Simulation summary

two-atom system of uncharged He and Si in free space, lowest electronic state found, head-on collision, by centre-of-mass energy by scalar-relativistic MP2 (remark: not checked against measurements) => distance of closest approach (at 1 eV) 1.588 Å, distance of closest approach (at 3 eV) 1.253 Å, distance of closest approach (at 10 eV) 0.975 Å, distance of closest approach (at 30 eV) 0.754 Å, distance of closest approach (at 100 eV) 0.523 Å, distance of closest approach (at 300 eV) 0.3162 Å
aqueous [Ce(OH)2(H2O)5]⁺, distorted capped trigonal prismatic, doublet by B3LYP-D4/C-PCM with no outer waters => O-H bond length of the most positive H 0.970 Å, zero-point energy 362.2 kJ/mol, coordination number of Ce 7
amorphous Al$_{2}$O$_{3}$ with 7.2 OH/nm², reaction [C5H7O2]* + MoO2Cl2 → Cl* + [C5H7O2]MoO2Cl* at a full inhibitor layer of acetylacetone (enol) (bound by Hacac + OH* → C5H7O2* + H2O; 3.6 per nm²), 1.11 nm² cell by rev-vdW-DF2//r²SCAN+rVV10 (remark: not checked against measurements; a product has no bond to the surface, and might desorb; one patch of a glass that a learned potential made; the slab has a lower form) => reaction energy (from the separated reactants to the adsorbed products) -1.06 eV
Si-N bond scission by aqueous H$_{3}$PO$_{4}$ in Si(NH$_{2}$)$_{3}$-NH$_{2}$ (a model cluster for Si3N4), 3 further explicit waters, etchant at 1 mol/L, associative path by LC-ωPBE-D3(BJ)/SMD//B3LYP-D4 (remark: this method missed its lab check; the change with temperature is unreliable; ωB97M-V's Si-N barriers are far below those from measured etch rates) => log10 of the Eyring rate per bond in s⁻¹ (80 °C, 1 mol/L of etchant) 6.9, log10 of the Eyring rate per bond in s⁻¹ (160 °C, 1 mol/L of etchant) 8.0
amorphous In-Zn oxide (In:Zn = 1:1), O atom (bonded to 2 In and 2 Zn; 2.87 Å from the defect) at an O vacancy holding one H (charge +1; as H on metal; the missing O was bonded to 3 In and 1 Zn; nearest metals Zn at 2.0 Å, In at 2.2 Å, In at 2.2 Å, In at 2.7 Å and Zn at 3.3 Å) by LAK on r²SCAN geometries (remark: such values missed their lab check; a learned potential made the glass; the sign means little, as η is near 1) => quadrupole coupling C_Q of ¹⁷O -1.11 MHz
homogeneous gas reaction in which SiH$_{3}$N(CH$_{3}$)$_{2}$ and AlI$_{3}$ swap ligands to yield SiH$_{2}$IN(CH$_{3}$)$_{2}$ and AlHI$_{2}$ by transition-state theory with Eckart tunneling on r²SCAN-D4//ωB97X-D3(BJ) (remark: not checked against measurements; the pair may be trapped as a complex) => log10 of the rate constant in cm³ molecule⁻¹ s⁻¹ (100 °C, high-pressure limit) -18.5, log10 of the rate constant in cm³ molecule⁻¹ s⁻¹ (200 °C, high-pressure limit) -17.9, log10 of the rate constant in cm³ molecule⁻¹ s⁻¹ (300 °C, high-pressure limit) -17.5, log10 of the rate constant in cm³ molecule⁻¹ s⁻¹ (400 °C, high-pressure limit) -17.2
Cu (Fm$\bar{3}$m, No. 225), oxygen atoms inserted at random interstitial positions, 2.9 per 100 lattice sites, atoms at rest, averaged over directions by PBEsol + Kubo-Greenwood (remark: not checked against measurements) => residual resistivity 18.5 μΩ cm, residual resistivity per defect concentration 6.4 μΩ cm per % of sites
gas-phase reaction SeMe → Se + Me by a collision-limit estimate on ωB97M-V//PBE0-D3(BJ) (remark: not checked against measurements) => log10 of an upper bound on the high-pressure rate constant in s⁻¹ (200 °C) -12.9, log10 of an upper bound on the high-pressure rate constant in s⁻¹ (300 °C) -7.9, log10 of an upper bound on the high-pressure rate constant in s⁻¹ (400 °C) -4.3
Hf$_{5}$Sn$_{3}$ (P6$_{3}$/mcm, No. 193), r2SCAN structure by r²SCAN+SOC + Boltzmann transport with a constant mean free path (remark: the same calculation in r2SCAN missed its lab check) => ordinary weak-field Hall coefficient at 295 K (negative if electron-like) (field along a) -1.67 ×10⁻¹⁰ m³/C, ordinary weak-field Hall coefficient at 295 K (negative if electron-like) (field along c) 10.8 ×10⁻¹⁰ m³/C, ordinary weak-field Hall coefficient at 295 K (negative if electron-like) (averaged over directions) 2.48 ×10⁻¹⁰ m³/C
O-site vacancy in 3:1 In:Ga amorphous oxide (cation atomic ratio), 180-atom sample no. 6 by DFT-r2SCAN (remark: a learned potential made the glass; not checked against measurements) => mean energy over all O sites, relative to the most stable form found (charge +2, each only locally relaxed) 1.25 eV, standard deviation of the energy over all O sites (charge +2, each only locally relaxed) 0.67 eV
gas-phase reaction BiH2I → BiH2 + I by PBE0-D3(BJ) (remark: not checked against measurements) => bond dissociation enthalpy at 298 K 199.8 kJ/mol, reaction entropy at 298 K and 1 bar 116 J/(mol K)
TaC (Fm-3m), Mo migration by the vacancy mechanism, on Ta's site, paired with a vacancy of Ta by HSE06 on r²SCAN geometries (remark: not checked against measurements; a lower path may be missing; a hybrid on so coarse a k-mesh is unreliable in a metal; activation energies built on it missed their lab check) => migration barrier (in all three dimensions) 5.17 eV
Ti at the Σ11 (113)[1$\bar{1}$0] symmetric tilt grain boundary of fcc Ir, one solute atom per 0.86 nm² by RPBE (remark: the same calculation in r2SCAN missed its lab check) => segregation energy from a substitutional site in bulk Ir (negative if bound) (most stable site) 0.00 eV
amorphous Ga-Zn mixed oxide with a molar Ga-to-Zn ratio of 1:5, Zn atom (bonded to 3 O and 1 H; to 4 O without the defect; 1.77 Å from the defect) at an O vacancy holding two H (charge 0; as two H on metals; the missing O was bonded to 2 Ga and 1 Zn; nearest metals Ga at 1.7 Å, Zn at 1.9 Å, Ga at 2.9 Å, Zn at 3.4 Å and Zn at 3.6 Å) by DFT-r2SCAN (remark: not checked against measurements; a learned potential made the glass; includes a lasting rearrangement of the glass; with the core hole its sign may differ) => initial-state Zn 1s binding-energy shift (relative to its element's mean in the defect-free film) 0.48 eV, initial-state Zn 1s binding-energy shift (relative to the same atom without the defect) 0.63 eV
the reaction Al(acac)(CH3)* → Al(acac)* + CH3* on Al/Co-terminated CoAl(110), acac: acetylacetonate by harmonic transition-state theory on optB88-vdW//rev-vdW-DF2 (remark: the same calculation in rev-vdW-DF2 missed its lab check on barriers; the program warned about an electronic state) => log10 of the forward rate constant in s⁻¹ (200 °C) 8.2, log10 of the forward rate constant in s⁻¹ (300 °C) 9.3, log10 of the forward rate constant in s⁻¹ (400 °C) 10.1
gaseous Mo(CO)(NH3), name: ammine(carbonyl)molybdenum by ωB97M-V//ωB97X-D3(BJ) => electronic energy of the triplet relative to the quintet 0.36 eV
t-phase ZrO$_{2}$ (P42/nmc) with 12.5% Al (cation-site basis) and 3.12% compensating O vacancies (O-site basis), stress-free, one quasi-random Zr28Al4O62 cell by r²SCAN+rVV10 (remark: not checked against measurements; the tetragonal cell is distorted, and is tetragonal only on average) => shortest edge of the pseudocubic cell 5.047 Å, middle edge of the pseudocubic cell 5.078 Å, longest edge of the pseudocubic cell 5.155 Å
gas-phase ligand exchange Ni(CH2CHCH2)Cp + AlCl3 → NiCpCl + Al(CH2CHCH2)Cl2 by ωB97X-D3(BJ) => Ni-C distance (reacting bond in the first reactant) 1.94 Å, Ni-C Mayer bond order (reacting bond in the first reactant) 1.96, Hirshfeld charge on the Ni in the first reactant 0.10 e, Al-Cl distance (reacting bond in the second reactant) 2.07 Å, Al-Cl Mayer bond order (reacting bond in the second reactant) 1.27, Hirshfeld charge on the Al in the second reactant 0.54 e
GaP (F$\bar{4}$3m, No. 216), 1/6[11$\bar{2}$](111) slip, in the glide set by LDA on r²SCAN geometries (remark: not checked against measurements) => unstable stacking fault energy (relaxed only along the normal) 1479 mJ/m², fault energy after the whole slip (relaxed only along the normal) 40.5 mJ/m²
gas-phase dissociative electron attachment e⁻ + Te(tBu) → Te⁻ + tBu by CCSD(T)//ωB97X-D3(BJ) (remark: not checked against measurements) => thermochemical threshold energy at 0 K 0.13 eV
the gas-phase dissociation Sn(SH) → Sn + SH by ωB97M-V//ωB97X-D3(BJ) (remark: not checked against measurements; an atom's spin-orbit lowering may be too small) => bond dissociation energy at 0 K 2.97 eV
a 2-atom Ni cluster on α-cristobalite SiO2(101) with 4.9 single silanols per nm², unreacted with the surface by r²SCAN+rVV10 (remark: this method missed its lab check; may include a change of the surface itself; rests on an intact structure that is metastable against reacting with the surface) => energy of the heaped or upright form less the flat-lying form -0.09 eV
two-atom system of uncharged Ca and Pd in free space, lowest electronic state found, relative to the separate atoms by scalar-relativistic r²SCAN (remark: not checked against measurements) => interaction energy (2 Å apart) -2.306 eV
4H-SiC (P63mc), P on Si's site next to interstitial O, 4H polytype, charge 0, spin 1/2, on the hexagonal site of Si, about Cs symmetry by r²SCAN on HSE06 geometries (remark: this charge is never the stable one) => net spin on all the C atoms 0.35 electrons, net spin on all the O atoms 0.02 electrons, net spin on all the P atoms 0.30 electrons, net spin on all the Si atoms 0.34 electrons